Relaxed structures from a DFT study of C on P's site next to P on In's site in InP (F-43m)

They can include metastable forms and reference structures, such as a clean host or a free molecule. Learned potentials proposed many of the starting structures, and made any amorphous part.

A periodic cell (CIn127P128, charge -1), relaxed in DD-r2SCAN (10.3% exact exchange):
256
Lattice="-11.784 11.784 11.784 11.784 -11.784 11.784 11.784 11.784 -11.784" pbc="T T T"
In 11.824 8.92 -8.919
In 8.917 11.826 -8.918
P 7.37 7.371 -7.371
P 13.246 7.392 -7.392
P 10.324 10.325 -7.392
P 7.39 13.247 -7.391
In 5.897 5.897 -5.897
In 11.789 5.91 -5.91
In 14.728 8.835 -5.903
In 8.854 8.855 -5.916
In 5.908 11.789 -5.909
In 8.834 14.729 -5.903
P 7.359 4.418 -4.417
P 13.254 4.426 -4.425
P 4.417 7.36 -4.417
P 10.307 7.369 -4.426
P 7.369 10.308 -4.426
P 4.425 13.254 -4.425
In 11.783 8.838 -2.951
In 8.838 11.783 -2.951
In 5.878 2.947 -2.947
In 11.787 2.948 -2.948
In 17.689 2.933 -2.932
In 2.946 5.878 -2.946
In 8.835 5.895 -2.95
In 14.733 5.889 -2.947
In 5.894 8.836 -2.95
In 2.947 11.787 -2.947
In 5.888 14.733 -2.946
In 2.932 17.69 -2.932
P 7.358 1.473 -1.472
P 13.258 1.471 -1.471
P 19.17 1.47 -1.47
P 4.36 4.36 -1.466
P 10.31 4.42 -1.474
P 16.206 4.416 -1.472
P 7.341 7.341 -1.468
P 1.472 7.358 -1.472
P 13.257 7.365 -1.474
P 4.42 10.311 -1.474
P 10.302 10.302 -1.472
P 1.47 13.259 -1.471
P 7.364 13.257 -1.474
P 4.416 16.206 -1.472
P 1.47 19.17 -1.47
C 1.447 1.445 -1.443
P 0.446 0.447 -0.447
In 2.795 2.795 -0.131
In 5.875 -0.001 0.002
In 11.785 -0.005 0.005
In 17.691 0.004 -0.004
In 8.835 2.942 -0.004
In 14.733 2.947 0.006
In -0.002 5.875 0.002
In 5.851 5.851 -0.006
In 11.784 5.892 0.001
In 2.942 8.835 -0.004
In 8.823 8.824 -0.001
In -0.005 11.786 0.005
In 5.892 11.784 0.002
In 11.779 11.779 -0.001
In 2.946 14.734 0.006
In 0.004 17.692 -0.004
P 1.395 -1.332 1.333
P -1.335 1.396 1.336
P 4.364 1.471 1.427
P 1.47 4.364 1.427
P 7.357 -1.473 1.473
P 13.256 -1.482 1.482
P 19.175 -1.46 1.46
P 10.31 1.472 1.474
P 16.207 1.472 1.474
P 7.355 4.411 1.468
P 13.259 4.426 1.481
P -1.474 7.357 1.473
P 4.41 7.355 1.468
P 10.308 7.363 1.476
P 1.472 10.31 1.474
P 7.362 10.308 1.476
P 13.256 10.31 1.474
P -1.483 13.256 1.482
P 4.425 13.26 1.481
P 10.309 13.256 1.474
P 1.472 16.208 1.474
P -1.461 19.176 1.46
In 5.881 -2.948 2.948
In 17.699 -2.929 2.93
In 2.905 -0.033 2.897
In 8.831 -0.002 2.946
In 14.734 -0.001 2.946
In -0.035 2.906 2.897
In 5.849 2.934 2.908
In 11.783 2.948 2.948
In 17.686 2.945 2.95
In 2.933 5.849 2.908
In -2.949 5.882 2.948
In 8.829 5.887 2.944
In -0.003 8.832 2.945
In 5.886 8.829 2.943
In 2.947 11.783 2.948
In -0.001 14.735 2.946
In -2.93 17.7 2.93
In 2.944 17.687 2.95
In 11.785 -2.96 2.961
In 14.728 5.906 2.961
In 11.782 8.839 2.953
In -2.961 11.785 2.961
In 8.838 11.782 2.953
In 5.905 14.729 2.961
P 7.364 -4.421 4.421
P 13.252 -4.443 4.444
P 4.405 -1.467 4.407
P 10.308 -1.476 4.422
P 16.209 -1.476 4.415
P 1.47 1.471 4.398
P 7.342 1.476 4.399
P 13.258 1.473 4.42
P -1.468 4.406 4.407
P 4.41 4.411 4.411
P 10.309 4.422 4.42
P 16.204 4.421 4.421
P 1.475 7.342 4.398
P -4.421 7.365 4.421
P 7.363 7.363 4.419
P 13.259 7.386 4.442
P -1.476 10.309 4.421
P 4.422 10.309 4.42
P 10.311 10.311 4.427
P -4.443 13.252 4.443
P 1.473 13.258 4.42
P 7.385 13.26 4.442
P -1.477 16.21 4.415
P 4.42 16.205 4.421
In 5.899 -5.899 5.899
In 11.79 -5.934 5.934
In 8.84 -2.955 5.898
In 14.733 -2.948 5.89
In 0.004 0.004 5.876
In 5.881 -0.005 5.882
In 11.782 0 5.892
In 2.932 2.933 5.878
In 8.822 2.945 5.879
In 14.73 2.949 5.895
In -5.899 5.9 5.899
In -0.006 5.882 5.882
In 5.885 5.885 5.884
In 11.778 5.902 5.902
In -2.956 8.841 5.898
In 2.944 8.823 5.879
In 8.835 8.836 5.903
In -5.934 11.79 5.933
In 0 11.783 5.892
In 5.901 11.779 5.902
In 11.782 11.782 5.91
In -2.949 14.734 5.89
In 2.949 14.731 5.895
P 7.373 -7.373 7.374
P 13.249 -7.425 7.425
P 4.42 -4.421 7.364
P 10.315 -4.429 7.374
P 1.472 -1.474 7.36
P 7.363 -1.475 7.362
P 13.258 -1.473 7.364
P -1.474 1.472 7.36
P 4.415 1.472 7.362
P 10.303 1.476 7.359
P -4.421 4.421 7.364
P 1.472 4.416 7.362
P 7.363 4.42 7.363
P 13.256 4.422 7.368
P -7.374 7.374 7.374
P -1.475 7.364 7.362
P 4.42 7.363 7.363
P 10.315 7.376 7.378
P -4.429 10.316 7.374
P 1.475 10.304 7.358
P 7.376 10.316 7.378
P -7.425 13.25 7.425
P -1.474 13.258 7.364
P 4.422 13.257 7.368
In 5.905 -2.961 8.839
In 11.787 -2.949 8.842
In 2.946 -0.006 8.835
In 8.835 -0.001 8.836
In -0.006 2.947 8.835
In 5.888 2.947 8.835
In 11.778 2.95 8.837
In -2.962 5.905 8.84
In 2.946 5.889 8.835
In 8.834 5.903 8.839
In -0.001 8.836 8.836
In 5.902 8.834 8.839
In -2.949 11.788 8.842
In 2.949 11.779 8.837
In 8.876 -5.935 8.851
In -5.935 8.876 8.851
In 11.748 8.886 8.878
In 8.886 11.749 8.879
In 11.915 -8.99 8.991
In -8.989 11.915 8.99
P 10.357 -7.421 10.314
P 7.385 -4.442 10.308
P 4.425 -1.48 10.309
P 10.309 -1.474 10.312
P 1.47 1.471 10.31
P 7.364 1.474 10.311
P -1.481 4.426 10.309
P 4.424 4.425 10.314
P 10.31 4.424 10.312
P -4.442 7.386 10.308
P 1.474 7.364 10.311
P 7.389 7.39 10.321
P -1.474 10.31 10.312
P 4.423 10.31 10.312
P -7.42 10.358 10.314
P 10.446 10.447 10.388
In 8.916 8.917 11.742
In 8.887 -8.879 11.819
In 5.901 -5.902 11.789
In 8.838 -2.952 11.786
In 2.948 -2.948 11.785
In 5.891 -0.001 11.784
In -2.949 2.948 11.785
In 2.947 2.948 11.781
In 8.838 2.951 11.785
In -5.903 5.902 11.789
In -0.002 5.892 11.784
In 5.908 5.908 11.779
In -2.953 8.839 11.786
In 2.95 8.838 11.785
In -8.879 8.888 11.818
P 7.377 -7.378 13.252
P 4.422 -4.42 13.259
P 7.362 -1.476 13.26
P 4.419 1.474 13.258
P -4.421 4.423 13.259
P 1.474 4.42 13.258
P 7.368 4.426 13.261
P -7.379 7.378 13.252
P -1.476 7.363 13.26
P 4.425 7.369 13.261
In 5.886 -2.943 14.739
In 2.942 0.004 14.733
In 0.003 2.942 14.734
In 5.894 2.95 14.733
In -2.944 5.886 14.74
In 2.949 5.894 14.733
P 4.41 -1.468 16.213
P 1.472 1.473 16.211
P -1.469 4.41 16.214
P 4.417 4.417 16.209
In 2.933 -2.907 17.719
In -2.908 2.933 17.72
In 2.946 2.947 17.69
P 1.47 -1.426 19.205
P -1.427 1.47 19.205

A periodic cell (CIn127P128, charge +1), relaxed in r2SCAN:
256
Lattice="-11.8135 11.8135 11.8135 11.8135 -11.8135 11.8135 11.8135 11.8135 -11.8135" pbc="T T T"
In 8.868 11.811 -8.858
P 13.291 7.381 -7.379
P 10.341 10.338 -7.384
In 11.814 5.908 -5.901
In 17.72 5.897 -5.89
In 14.77 8.831 -5.877
In 8.853 8.869 -5.916
In 8.837 14.773 -5.936
P 7.333 10.35 -4.482
P 10.318 13.296 -4.45
P 7.377 4.444 -4.437
P 13.298 4.427 -4.425
P 19.179 4.412 -4.401
P 16.234 7.336 -4.382
P 10.327 7.39 -4.436
P 13.29 10.333 -4.428
P 4.429 13.29 -4.427
In 5.905 2.96 -2.959
In 8.86 5.91 -2.956
In 5.897 8.871 -2.965
In 11.814 8.854 -2.955
In 8.835 11.817 -2.982
In 17.704 2.938 -2.903
In 11.842 2.959 -2.931
In 14.776 5.828 -2.875
In 2.962 11.823 -2.933
In 5.913 14.774 -2.946
P 7.382 1.478 -1.478
P 10.34 4.43 -1.476
P 4.425 4.458 -1.505
P 7.377 7.391 -1.49
P 13.298 7.378 -1.474
P 4.43 10.336 -1.469
P 10.32 10.337 -1.498
P 1.475 13.291 -1.469
P 7.384 13.291 -1.475
P 4.43 16.245 -1.475
P 13.347 1.489 -1.445
P 19.065 1.435 -1.345
P 16.201 4.298 -1.345
In 0.001 0.005 0.004
In 11.867 0.055 0.023
In 20.623 2.938 0.015
In 2.954 2.969 -0.016
In 8.853 2.96 -0.006
In 5.905 5.913 -0.007
In 11.842 5.884 -0.006
In 17.704 5.856 0.015
In 2.947 8.857 0.007
In 8.868 8.85 -0.004
In -0.003 11.808 0.007
In 5.911 11.813 0.009
In 11.802 11.812 -0.013
In 2.953 14.772 0.009
In 2.951 20.663 -0.013
In 17.465 0.092 0.255
In 14.858 2.699 0.254
P 7.375 -1.478 1.477
P 19.164 -1.419 1.464
P 4.424 1.482 1.471
P 10.333 1.476 1.477
P 22.145 1.479 1.475
P 19.065 4.298 1.518
P 1.476 4.433 1.473
P 7.382 4.432 1.476
P 13.347 4.398 1.464
P 4.431 7.382 1.478
P 10.357 7.365 1.471
P 16.245 7.379 1.474
P 1.461 10.322 1.485
P 7.392 10.329 1.476
P -1.478 13.292 1.478
P 4.435 13.296 1.482
P 10.335 13.289 1.475
P 1.468 16.253 1.476
P 4.428 19.196 1.475
P 13.538 -1.229 1.626
C 16.004 1.238 1.716
P 14.972 0.206 2.748
In 17.697 -2.899 2.898
In 8.84 0.009 2.945
In 17.465 2.699 2.862
In 0.001 2.95 2.948
In 11.867 2.931 2.898
In -0.03 8.831 2.95
In 5.899 -2.956 2.959
In 11.897 -2.869 2.988
In 2.954 -0.004 2.958
In 5.898 2.958 2.954
In 2.951 5.907 2.953
In 8.889 5.882 2.95
In 14.764 5.915 2.956
In 5.919 8.849 2.955
In 11.812 8.865 2.951
In -2.954 11.812 2.953
In 2.949 11.809 2.953
In 8.859 11.814 2.955
In -0.011 14.78 2.955
In 5.922 14.783 2.953
In 2.953 17.72 2.955
In 0.005 20.673 2.951
P 16.094 -1.229 4.182
P 13.538 1.327 4.182
P 7.384 -4.43 4.436
P 19.146 -4.377 4.418
P 4.422 -1.492 4.445
P 10.337 -1.461 4.415
P 1.481 1.483 4.434
P 7.375 1.477 4.431
P 19.164 1.489 4.373
P -1.482 4.427 4.422
P 4.43 4.439 4.439
P 10.389 4.38 4.418
P 16.255 4.398 4.372
P 1.472 7.381 4.429
P 7.404 7.367 4.43
P 13.29 7.388 4.429
P -1.48 10.333 4.429
P 4.436 10.333 4.426
P 10.334 10.338 4.434
P -4.422 13.291 4.438
P 1.472 13.296 4.426
P 7.386 13.294 4.43
P 4.434 16.246 4.43
P -1.494 16.265 4.43
In 14.732 -2.869 5.823
In 11.897 -0.034 5.823
In 11.81 -5.906 5.91
In 17.711 -5.895 5.896
In 8.861 -2.957 5.91
In 0.004 0.002 5.908
In 5.899 -0.006 5.91
In 17.697 0.055 5.853
In 8.872 2.944 5.896
In 14.821 2.931 5.853
In 2.951 2.966 5.918
In -0.006 5.908 5.906
In 5.911 5.915 5.917
In 11.822 5.9 5.898
In 17.726 5.884 5.878
In -2.953 8.854 5.906
In 2.955 8.859 5.902
In 8.861 8.861 5.913
In -5.895 11.812 5.918
In -0.001 11.816 5.902
In 5.903 11.818 5.905
In 11.784 11.817 5.936
In -2.946 14.771 5.917
In 2.958 14.763 5.905
In 8.85 14.767 5.924
P 16.228 -4.357 7.31
P 10.409 1.462 7.31
P 13.302 4.38 7.331
P 13.284 -7.382 7.384
P 10.333 -4.433 7.387
P 7.384 -1.483 7.384
P 13.305 -1.461 7.383
P 4.428 1.479 7.385
P -4.431 4.43 7.38
P 7.397 4.424 7.376
P 1.476 4.452 7.4
P -1.471 7.39 7.393
P 4.435 7.404 7.402
P 10.343 7.374 7.377
P 16.249 7.365 7.363
P -4.409 10.337 7.4
P 1.477 10.338 7.379
P 7.38 10.345 7.389
P 13.286 10.338 7.386
P -7.382 13.289 7.384
P -1.457 13.296 7.402
P 4.432 13.292 7.388
P 10.289 13.282 7.431
In 14.762 -5.867 8.821
In 8.899 -0.004 8.821
In 11.824 2.944 8.848
In 14.769 5.882 8.831
In 11.796 -8.86 8.869
In 8.85 -5.916 8.87
In 5.906 -2.97 8.87
In 11.81 -2.957 8.859
In 2.953 -0.001 8.861
In -0.011 2.958 8.852
In 5.913 2.952 8.854
In -2.951 5.91 8.86
In 2.956 5.936 8.885
In 8.863 5.907 8.857
In -5.903 8.85 8.852
In 0.008 8.869 8.867
In 5.912 8.889 8.883
In 11.807 8.861 8.859
In -8.862 11.814 8.86
In -2.925 11.816 8.884
In 2.951 11.811 8.852
In 8.781 11.823 8.939
P 13.29 -10.333 10.334
P 13.284 -4.43 10.335
P 4.434 -1.477 10.334
P 10.336 -1.483 10.335
P 1.468 1.477 10.328
P 7.411 1.472 10.309
P -1.47 4.444 10.343
P 4.43 4.429 10.335
P 10.344 4.424 10.323
P -4.417 7.391 10.343
P 7.383 7.387 10.337
P 13.289 7.367 10.316
P -7.384 10.329 10.328
P 10.331 10.345 10.34
P 10.308 -7.401 10.355
P 7.365 -4.459 10.355
P 1.489 7.436 10.387
P -1.425 10.35 10.387
P 4.442 10.395 10.369
In 11.796 -5.916 11.813
In 2.958 -2.952 11.817
In 8.85 -2.97 11.813
In 5.922 0.001 11.798
In 2.953 2.945 11.809
In -2.948 2.961 11.815
In 8.866 2.952 11.807
In -5.9 5.913 11.815
In 0.011 5.919 11.823
In 5.913 5.9 11.807
In 11.803 5.915 11.809
In -2.942 8.871 11.823
In 3.008 8.915 11.836
In 8.837 8.889 11.808
In -5.916 11.813 11.809
P 10.289 -4.478 13.299
P 1.472 -1.472 13.284
P 7.385 -1.477 13.286
P 4.435 1.471 13.285
P 1.475 4.423 13.29
P 7.384 4.429 13.289
P -4.403 4.458 13.295
P 4.429 7.381 13.291
P 10.318 7.404 13.284
P -1.404 7.457 13.305
P -10.333 10.333 13.284
In 8.781 -5.985 14.758
In 5.903 -2.952 14.762
In 2.949 0.001 14.771
In -0.003 2.947 14.773
In 5.911 2.945 14.767
In -2.915 5.946 14.771
In 2.962 5.887 14.758
In 8.835 5.936 14.764
P 7.38 -4.435 16.235
P 4.436 -1.472 16.248
P -1.477 4.432 16.25
P 4.43 4.422 16.245
P 1.491 7.384 16.229
P 1.461 1.469 16.259
In 2.955 -2.948 17.721
In 2.947 2.947 17.723

A periodic cell (CIn127P128, net moment 1 μB), relaxed in r2SCAN:
256
Lattice="-11.8135 11.8135 11.8135 11.8135 -11.8135 11.8135 11.8135 11.8135 -11.8135" pbc="T T T"
In 11.922 9.086 -9.085
In 8.907 11.801 -8.882
P 13.258 7.492 -7.492
P 7.389 7.388 -7.387
P 10.388 10.332 -7.425
P 7.412 13.283 -7.412
In 11.823 5.974 -5.973
In 5.911 5.909 -5.908
In 8.894 8.862 -5.938
In 5.924 11.814 -5.921
P 13.283 4.47 -4.469
P 7.38 4.428 -4.428
P 4.428 7.376 -4.427
P 10.344 7.389 -4.437
P 7.404 10.332 -4.45
P 4.441 13.291 -4.437
In 5.9 2.951 -2.95
In 11.817 2.978 -2.977
In 8.863 5.909 -2.961
In 14.77 5.911 -2.965
In 5.917 8.859 -2.965
In 11.819 8.864 -2.954
In 2.96 11.814 -2.958
In 8.86 11.813 -2.953
In 17.736 2.945 -2.945
In 2.948 5.896 -2.95
In 5.904 14.775 -2.95
In 2.95 17.752 -2.918
P 7.382 1.477 -1.476
P 13.285 1.49 -1.489
P 19.216 1.459 -1.459
P 4.401 4.401 -1.469
P 10.336 4.432 -1.48
P 16.249 4.427 -1.482
P 1.475 7.385 -1.477
P 7.376 7.372 -1.477
P 13.294 7.381 -1.477
P 4.438 10.335 -1.484
P 10.334 10.334 -1.474
P 1.479 13.288 -1.478
P 7.381 13.294 -1.476
P 4.424 16.252 -1.468
P 1.481 19.24 -1.425
P 1.386 1.285 -1.284
In 5.903 0.003 -0.002
In 11.815 0.005 -0.005
In 17.719 -0.008 0.008
In 2.931 2.906 0.013
In 8.86 2.953 0.001
In 14.766 2.955 -0.004
In 0.007 5.908 0.008
In 5.892 5.889 -0.001
In 11.813 5.907 0
In 2.956 8.863 -0.002
In 8.854 8.853 0
In 5.906 11.814 0.001
In 2.949 14.768 0.006
P 0.277 -0.277 0.278
C 1.305 -1.304 1.306
P -1.284 1.285 1.387
P 7.376 -1.478 1.478
P 13.288 -1.479 1.479
P 19.208 -1.476 1.476
P 4.388 1.426 1.482
P 10.338 1.478 1.48
P 16.242 1.477 1.476
P 1.475 4.419 1.476
P 7.363 4.409 1.481
P 13.291 4.43 1.478
P -1.478 7.384 1.476
P 4.429 7.382 1.477
P 10.329 7.375 1.479
P 1.478 10.339 1.479
P 7.382 10.336 1.478
P -1.479 13.288 1.48
P 4.432 13.291 1.481
P 1.477 16.25 1.478
P -1.426 19.24 1.482
In 2.729 -0.108 2.729
In 5.866 -2.944 2.944
In 0.012 2.906 2.932
In 17.73 2.95 2.949
In -2.95 5.896 2.949
In 0.005 14.768 2.95
In 2.943 17.761 2.944
In 11.815 -2.963 2.963
In 17.724 -2.95 2.95
In 8.859 -0.006 2.95
In 14.764 0.003 2.957
In 5.875 2.919 2.952
In 11.812 2.959 2.96
In 2.95 5.903 2.951
In 8.848 5.896 2.955
In 14.771 5.905 2.955
In -0.003 8.863 2.957
In 5.907 8.859 2.958
In 11.81 8.857 2.951
In -2.959 11.814 2.961
In 2.962 11.812 2.963
In 8.858 11.818 2.953
In 5.902 14.779 2.957
In -2.919 17.752 2.951
P 4.321 -1.445 4.322
P 7.362 -4.418 4.418
P 13.286 -4.449 4.449
P 10.336 -1.481 4.433
P 16.244 -1.477 4.43
P 1.481 1.425 4.389
P 7.375 1.468 4.425
P 13.292 1.484 4.439
P -1.47 4.401 4.402
P 4.425 4.424 4.426
P 10.335 4.437 4.442
P 16.25 4.427 4.429
P -4.428 7.376 4.429
P 1.476 7.382 4.43
P 7.385 7.385 4.437
P 13.29 7.384 4.432
P -1.484 10.335 4.439
P 4.448 10.341 4.449
P 10.335 10.338 4.429
P -4.438 13.291 4.442
P 1.48 13.291 4.433
P 7.385 13.296 4.436
P -1.469 16.252 4.425
P 4.417 16.265 4.418
In 5.84 -0.01 5.841
In 5.903 -5.904 5.904
In 11.813 -5.938 5.938
In 8.848 -2.957 5.903
In 14.767 -2.958 5.908
In 2.943 -2.944 5.868
In -0.003 0.002 5.904
In 11.812 0 5.907
In 2.951 2.919 5.876
In 8.852 2.95 5.905
In -2.951 2.95 5.901
In 14.768 2.965 5.918
In -5.909 5.908 5.911
In -0.001 5.889 5.892
In 5.904 5.902 5.905
In 11.812 5.921 5.925
In -2.966 8.859 5.918
In 2.957 8.859 5.908
In 8.863 8.865 5.917
In -5.922 11.814 5.925
In 0 11.814 5.907
In 5.936 11.813 5.937
In -2.95 14.775 5.905
In 2.956 14.779 5.903
P 7.344 -1.47 7.345
P 7.385 -7.385 7.385
P 13.277 -7.437 7.438
P 4.418 -4.418 7.363
P 10.331 -4.436 7.386
P 1.477 -1.478 7.377
P 13.291 -1.477 7.383
P -1.477 1.476 7.383
P 4.424 1.468 7.376
P 10.333 1.477 7.381
P -4.429 4.428 7.381
P 1.481 4.409 7.364
P 7.384 4.433 7.385
P 13.294 4.45 7.405
P -7.388 7.388 7.39
P -1.478 7.372 7.377
P 4.436 7.385 7.386
P 10.343 7.411 7.412
P -4.451 10.332 7.405
P 1.477 10.336 7.383
P 7.435 10.349 7.436
P -7.413 13.283 7.413
P -1.477 13.294 7.381
P 4.435 13.296 7.386
In 5.903 -2.957 8.849
In 8.836 -0.004 8.836
In 2.954 5.896 8.848
In 8.868 -5.923 8.869
In 11.809 -2.953 8.859
In 2.949 -0.006 8.86
In 5.904 2.95 8.853
In 0 2.953 8.861
In 11.813 2.953 8.86
In -2.961 5.909 8.864
In 8.862 5.913 8.863
In -5.939 8.862 8.895
In -0.001 8.853 8.855
In 5.916 8.865 8.864
In 11.824 8.882 8.907
In -8.883 11.801 8.908
In -2.954 11.813 8.86
In 2.952 11.818 8.859
In 8.948 11.804 8.949
In 11.822 -8.95 8.95
P 7.386 -4.436 10.331
P 4.432 -1.481 10.337
P 10.323 -1.472 10.324
P 1.479 1.478 10.339
P 7.381 1.477 10.334
P -1.481 4.432 10.337
P 4.441 4.437 10.336
P 10.336 4.431 10.337
P -4.438 7.389 10.345
P 1.478 7.375 10.33
P 7.411 7.411 10.344
P -1.475 10.334 10.335
P 4.428 10.338 10.336
P 10.354 -7.403 10.354
P -7.426 10.332 10.389
P 10.526 10.426 10.527
In 8.95 -8.95 11.822
In 5.937 -5.938 11.814
In 2.963 -2.963 11.816
In 8.858 -2.953 11.81
In -0.005 0.005 11.816
In 5.906 0 11.813
In 11.808 -0.002 11.809
In -2.978 2.978 11.817
In 2.96 2.959 11.813
In 8.86 2.953 11.814
In -0.001 5.907 11.814
In 5.924 5.921 11.813
In 11.811 5.91 11.811
In -5.974 5.974 11.824
In -2.955 8.864 11.82
In 2.95 8.857 11.811
In 8.907 8.882 11.825
In -9.086 9.086 11.923
P 7.437 -7.437 13.278
P 4.449 -4.449 13.287
P 1.478 -1.479 13.288
P 7.383 -1.477 13.291
P -1.49 1.49 13.286
P 4.438 1.484 13.292
P 1.477 4.43 13.291
P -4.47 4.47 13.283
P 7.404 4.45 13.295
P -1.478 7.381 13.294
P 4.431 7.384 13.291
P -7.493 7.492 13.258
In 5.908 -2.958 14.768
In 2.956 0.003 14.765
In -0.005 2.955 14.767
In 5.917 2.965 14.769
In -2.966 5.911 14.77
In 2.954 5.905 14.771
P 4.429 -1.477 16.245
P 1.475 1.478 16.243
P -1.483 4.427 16.25
P 4.428 4.427 16.251
In 2.95 -2.95 17.725
In 0.007 -0.007 17.719
In -2.946 2.945 17.737
In 2.948 2.95 17.731
P 1.475 -1.476 19.208
P -1.46 1.46 19.216
